DFT results

| crystal | space group | functional | calculated VBM–CBM gap [eV] |
|---|---|---|---|
| ordered Hf0.5Zr0.5Pt | No. 99 | LDA | 0.0 |